DFT results

crystal; symmetry; case; theory; remark; result
amorphous In-Ga-O with In:Ga = 1:1; -; "Ga atom (with a share of the trapped electrons; neighbours O at 1.88, 1.95 and 1.99 Å; nearest metal Ga at 2.55 Å; 1.69 Å from the defect) at an O vacancy (charge 0; the missing O was bonded to 1 In and 2 Ga; nearest metals Ga at 1.5 Å, Ga at 1.7 Å, In at 2.3 Å, In at 3.5 Å and In at 3.6 Å)"; LAK on r2SCAN geometries; "such values missed their lab check; a learned potential made the glass"; "C_Q (e²qQ/h) of ⁷¹Ga -20.8 MHz; quadrupole asymmetry parameter η 0.23"
ordered Hf0.5Zr0.5O2; Pc; Y_Zr-W_Hf complex, chemically ordered alloy, most stable configuration at every charge state; DFT-r2SCAN; not checked against measurements; "V_rel (q = -1, EF = VBM) 4.3 Å³; relaxation volume for q = -1, EF at the CBM 2.3 Å³"
a-HfO2 with F coverage of 6.7 nm⁻²; -; "Cl atom (bonded to Ta, and to Hf of the surface; one of 2 alike) of intact adsorbed TaCl5, surface coverage 0.84 nm⁻²"; HSE06 ΔSCF on r2SCAN+rVV10 geometries; "its lab check passed, but had no case like this; one small patch, and a learned potential made the glass; the surface is metastable, as it has a lower form"; Cl 2p3/2 core-level binding energy (CLBE, from the surface's pre-adsorption vacuum level, aligned to one measured peak) 205.40 eV
amorphous In-Ga-O with In:Ga = 1:2; -; "Ga atom (bonded to 4 O; 3.67 Å from the defect) at interstitial H (charge -1; as H on metal; nearest metals Ga at 1.5 Å, Ga at 2.8 Å, Ga at 3.0 Å, Ga at 3.3 Å and In at 3.4 Å)"; DFT-r2SCAN; "not checked against measurements; a learned potential made the glass; usually not the lowest form at this charge; without the cell's charged background, about 0.2 eV higher per unit of positive charge; with the core hole its sign may differ"; "Ga 1s BE shift (initial state only) vs. mean Ga BE of the defect-free film -0.11 eV; initial-state Ga 1s core-level binding energy shift relative to the same atom in the defect-free structure 0.01 eV"
reaction Al(CH3CH(CH2)CH3)3* → Al(CH3CH(CH2)CH3)2* + CH3CH(CH2)CH3* on Al-terminated RuAl(100) precovered with 1.9 tmm per nm²; -; 1.61 nm² cell, tmm: trimethylenemethane; harmonic transition-state theory on RPBE//rev-vdW-DF2; "may be too fast, as any rise to the separated fragments isn't counted; the reactant is unbound in this method, so this means little"; "log10 of the forward rate constant in s⁻¹ at 200 °C -5.4; log10 of the forward rate constant in s⁻¹ at 300 °C -2.4; log10 of the forward rate constant in s⁻¹ at 400 °C -0.3"
the reaction Al(C2H5)2Cl* → Al(C2H5)2* + Cl* on Al/Co-terminated CoAl(110); -; -; harmonic transition-state theory on RPBE//rev-vdW-DF2; -; reactive sticking coefficient at 300 °C (log10) -1.4
perovskite-type SrZrO3 in which lanthanum replaces 1 of the strontium atoms and nitrogen replaces 1 of the oxygen atoms in 8 formula units; -; most stable configuration found, stress-free, Pm symmetry, pseudocubic setting (a ≤ b ≤ c); DFT-PBEsol; "the same calculation in r2SCAN+rVV10 missed its lab check; the cell is polar, so this may be a frozen ferroelectric's response"; "soft-mode frequency along the a axis 145 cm-1; soft phonon frequency for polarization along b 149 cm-1; wavenumber of the soft transverse optical phonon polarised along c 106 cm-1; fractional soft-mode contribution to ε_ion along a 0.14; relative contribution of the soft mode to the lattice dielectric constant along b 0.12; proportion of the ionic dielectric response along c arising from the soft phonon 0.13"
alpha-Al2O3; R-3c; F_O-F_O complex, charge +1, spin 1/2, about C2 symmetry, nucleus: O with 4 Al at 1.86 to 1.99 Å, 1.99 Å from the atom with the most spin; DFT-HSE06; this charge is never the stable one; "principal component of A(¹⁷O) with the smallest absolute value -154 MHz; intermediate-magnitude principal value of the ¹⁷O hyperfine tensor -155 MHz; ¹⁷O principal hyperfine coupling constant (largest in magnitude) -194 MHz; core spin-polarisation contribution to A_iso(¹⁷O) 7.84 MHz"
MoBr4 on Si-terminated tetragonal MoSi2(112) in the presence of preadsorbed iodine (5.6 × 10¹⁴ atoms/cm²); -; A = 1.24 nm²; rev-vdW-DF2; "this method missed its lab check on clean surfaces; the surface itself rearranges; the layer rearranges into a higher form than its reference, and a lower one may exist; it may split as it lands; the search may have missed a lower arrangement of the layer"; change in adsorbate binding energy from the clean surface (positive = weakened, negative = strengthened) 2.58 eV
a-In–Ga–Zn–O with cation ratio In:Ga:Zn = 5:1:6; -; "O atom (neighbours Zn at 1.94 Å (which has 3 O), Zn at 1.98 Å (4 O), Zn at 1.98 Å (4 O), In at 2.16 Å (5 O); 3.17 Å from the defect) at an O vacancy (charge +2; the missing O was bonded to 1 In and 2 Zn; nearest metals In at 2.2 Å, Zn at 2.7 Å, Zn at 2.8 Å, Zn at 2.8 Å and Zn at 3.0 Å)"; r2SCAN with a full core hole; "such values missed their lab check; a learned potential made the glass; includes a lasting rearrangement of the glass"; "O K-edge NEXAFS onset shift referenced to the same atom without the defect 0.05 eV; O K-edge XAS spectral centroid relative to that of the same atom in the absence of the defect -0.02 eV"
4H-SiC; -; point defect Ru_Si, at the h site of Si, total magnetic moment 0 μ_B for q = 0 and 1 μ_B for q = -1; r2SCAN + one-dimensional multiphonon theory with HSE06 coupling; "from an extrapolated curve; such values missed their lab check badly, and real capture can be far faster"; σn(T = 300 K) for direct multiphonon capture of an electron at a defect of charge 0 6.8e-15 cm²
amorphous In-Ga oxide (In:Ga = 2:1); -; "O atom (neighbours In at 2.10 Å (which has 5 O), In at 2.12 Å (6 O), In at 2.13 Å (5 O), In at 2.56 Å (6 O); 2.59 Å from the defect) at interstitial H (charge -1; as H on metal; nearest metals Ga at 1.5 Å, In at 2.5 Å, Ga at 2.6 Å, Ga at 3.1 Å and In at 3.4 Å)"; LAK on r2SCAN geometries; "such values missed their lab check; a learned potential made the glass; usually not the lowest form at this charge; includes a lasting rearrangement of the glass"; "electric quadrupole coupling constant C_Q of the O-17 nucleus 3.44 MHz; quadrupole asymmetry parameter η 0.11"
the reaction HCOOH* → HCO* + OH* on Ru(0001) precovered with 5.9 O per nm²; -; 1.02 nm² cell; rev-vdW-DF2; the barrier may be too high, as the path starts above the reactants' lowest state; "TS C···O distance (bond cleavage) 1.99 Å; TS imaginary mode frequency with a frozen slab (absolute value) 248 cm-1; transition-state net Bader charge of the adsorbate -0.66 e; zero-point energy contribution to the forward activation barrier -0.08 eV"
O-substituted N dangling bond (three Ga back-bonds) near the HfO2/GaN(0001) interface; -; 1.2 Å inside GaN from interface 2, HfO2/GaN on the (000-1) N face; DFT-HSE06; one site in one model; "net spin polarization N↑ − N↓ in charge state 0 0.00 Bohr magnetons; length of the shortest bond formed by the O atom, with Ga, charge state 0 1.928 Å; intrinsic atomic orbital (IAO) partial charge of O in charge state 0 -0.75 e"
V_O–NH complex near the a-Al2O3/β-Ga2O3(-201) interface; -; 1.1 Å on the β-Ga2O3 side of interface 1; DFT-HSE06; "one site in one model; the passivant doesn't stay bonded at the defect; includes a wider rearrangement of the stack; not checked against measurements"; "free-radical NH binding energy (positive for binding), total charge +2 unchanged 3.65 eV; free-radical NH binding energy (positive for binding), total charge +1 unchanged 4.20 eV; binding energy (positive if bound) relative to a free NH radical (Fermi level at the VBM of β-Ga2O3) 3.65 eV"
Rh(C2H4)2(acac) adsorbed on Rh(211) precovered with 11.2 H per nm²; -; 1.78 nm² cell, acac: acetylacetonate; RPBE//rev-vdW-DF2; the same calculation in rev-vdW-DF2 missed its lab check on clean surfaces; "surface binding energy of the adsorbate, Eb (negative if bound) 0.70 eV; change in adsorbate binding energy from the clean surface (positive = weakened, negative = strengthened) 0.74 eV"
V_O near the m-ZrO2(001)/a-SiO2 interface; -; site bonded to 4 Zr atoms, 2.6 Å on the monoclinic ZrO2 side of interface 2; TASK; "one site in one model; shallow levels aren't counted"; "most stable charge state for EF at the valence band maximum of monoclinic ZrO2 2 e; stable q for EF = CBM of monoclinic ZrO2 0.00 e"
bare monoclinic ZrO2(-111); -; intact adsorbed SiH2(NEt2)2, coverage 0.75 per nm²; r2SCAN on r2SCAN+rVV10 geometries; -; vacuum level (VL) shift due to the adsorbate, referenced to the adsorbate-free surface -0.54 eV
zinc-blende InP; F-43m; O on P's site next to O on P's site, charge +1, spin 1/2, about Cs symmetry; DD-PBE0 on HSE06 geometries; this charge is never the stable one; "sum of In atomic spin populations 0.45 electrons; sum of O atomic spin populations 0.14 electrons; sum of P atomic spin populations 0.41 electrons"
a Si vacancy near the interface of SiO2 on 4H-SiC(1-100); -; 2.8 Å into the 4H-SiC from interface 1, at a site bonded to 4 C; HISS; "one site in one model; the same calculation in HSE06 missed its lab check"; "-1/-2 trap level above the valence band edge of 4H-SiC 2.74 eV; -2/-3 trap level above the valence band edge of 4H-SiC 3.32 eV"
Ta-substituted cubic SrTiO3 (Pm-3m) ([Ta] = 2.1×10²¹ cm⁻³, 12.5% of Ti sites); -; neutral dopants in a periodic supercell, undoped r2SCAN lattice parameters; DFT-r2SCAN; "not checked against measurements; forms that distort the whole host were lower"; "average relative change in lattice parameter for an unconstrained cell 0.481 %; linear lattice strain per unit dopant concentration 2.29 Å³; computed change in Eg due only to the lattice strain from the dopants -0.032 eV"
MgCl2(10-14); -; ligand transfer Cl* + Hacnac → acnac* + HCl (acnac = 4-iminopent-2-en-2-olate), which hands acnac to a top Mg atom (originally bonded to 5 Cl), 1.56 nm² cell; r2SCAN+rVV10; "not checked against measurements; the product has a lower form"; "reaction energy from the separated reactants to the separated products 0.55 eV; E_des of the gaseous product 0.49 eV"
HfSiO4 (amorphous); -; reaction Hf-O + HBr → Hf-Br + H-O of one molecule with one Hf-O bond, one representative bond of length 2.11 Å between the attacked Hf (bound to 6 O) and the departing O (bound to 1 Si and 2 Hf, at 92° and 135° to the bond); rev-vdW-DF2 on r2SCAN+rVV10 geometries; "barely checked against measurements; a learned potential made the glass; probably about 0.2 eV too low, to judge by coupled cluster on molecules; the search is unsure in glasses with a metal; the attacked bond doesn't fully break"; transition-state energy relative to the gas-phase molecule and pristine glass 1.64 eV
2+/1+ couple of [CuF(H2O)5] in water; -; -; ωB97M-V/SMD//B3LYP-D4 with 12 explicit outer waters; "the method's mean absolute error on like measurements is 0.19 V; a species often fell apart among outer waters"; standard redox potential (vs. SHE) 2.81 V